Computed values

Ga<sub>3</sub>Y<sub>2</sub>Zn (Fmmm) by r²SCAN => interband ε2 (3 eV) 14, interband ε2 (5 eV) 9.3
Ca<sub>2</sub>GaRu (R3m) by r2SCAN+rVV10 => interband ε2 (0.5 eV) 45, interband ε2 (0.75 eV) 27, interband ε2 (1 eV) 16, interband ε2 (1.25 eV) 14, interband ε2 (1.5 eV) 24, interband ε2 (2 eV) 17